{"formula": "boron monoarsenide (BAs)", "sg": "Fmm2, #42", "case": "isolated sheet, 4 layers", "xc": "rVV10", "remark": "doubtful", "height between the outermost atoms [Å]": 11.71, "mean spacing of the layers [Å]": 3.901}
{"formula": "ordered GeS0.5Se0.5", "case": "phosphorus incorporated on the sulfur sublattice in a sheet, under -1.2% of biaxial strain in its plane, 25% P", "xc": "PBE", "height between the outermost atoms [Å]": 2.784, "mean distance from the doped site to its 3 nearest neighbours [Å]": 2.506, "change in area per atom [%]": 0.000}
{"formula": "cobalt dichloride (CoCl2)", "case": "neutral antisite cobalt on the chlorine sublattice in a sheet, 36-atom cell", "xc": "PBE", "height between the outermost atoms [Å]": 2.729, "mean outward shift of the defect site's first shell of neighbours [Å]": -0.064, "largest shift of a host atom [Å]": 0.120}
{"formula": "GeAsSe", "case": "neutral vacant germanium site (site 1 of 2) in a sheet, 24-atom cell", "xc": "PBEsol", "height between the outermost atoms [Å]": 3.618, "mean outward shift of the defect site's first shell of neighbours [Å]": -0.577, "largest shift of a host atom [Å]": 0.909}
{"formula": "VWS2Se2", "case": "iron incorporated on the tungsten sublattice in a sheet, 16.7% Fe", "xc": "PBEsol", "remark": "doubtful", "height between the outermost atoms [Å]": 3.155, "mean distance from the doped site to its 6 nearest neighbours [Å]": 2.325, "change in area per atom [%]": -1.113}
{"formula": "tantalum(IV) sulfide (TaS2)", "case": "neutral vacant tantalum site in a sheet, 36-atom cell", "xc": "r2SCAN", "height between the outermost atoms [Å]": 3.016, "mean outward shift of the defect site's first shell of neighbours [Å]": 0.033, "largest shift of a host atom [Å]": 0.137}
{"formula": "gallium(II) selenide (GaSe)", "case": "neutral vacant selenium site in a sheet, under -0.8% of biaxial strain in its plane, 36-atom cell", "xc": "PBEsol", "height between the outermost atoms [Å]": 5.126, "mean outward shift of the defect site's first shell of neighbours [Å]": -0.299, "largest shift of a host atom [Å]": 0.361}
{"formula": "HfSeTe", "case": "neutral vacant selenium site in a sheet, under +2% of biaxial strain in its plane, 36-atom cell", "xc": "PBEsol", "height between the outermost atoms [Å]": 3.514, "mean outward shift of the defect site's first shell of neighbours [Å]": 0.466, "largest shift of a host atom [Å]": 0.467}